Simulation summary

a regular Si-Si bond with added NH near the interface of SiO2 on Si0.5Ge0.5(001) strained to Si, 1.6 Å into the Si0.5Ge0.5 from interface 1 by hybrid DFT (HSE06) (remark: one site in one model; a lower structure may be missing; not checked against measurements) -> E$_{bind}$ (>0 = bound) relative to free NH•, charge 0 before and after 4.71 eV, E$_b$(NH) relative to the isolated NH radical, E$_b$ > 0 if bound, E$_F$ = E$_V$ of Si$_{0.5}$Ge$_{0.5}$ 4.71 eV, E$_b$ relative to an isolated NH radical (positive if bound), E$_F$ at midgap of Si$_{0.5}$Ge$_{0.5}$ 4.71 eV, E$_{bind}$ (> 0 for bound) with respect to free NH•, E$_F$ at CBM(Si$_{0.5}$Ge$_{0.5}$) 4.71 eV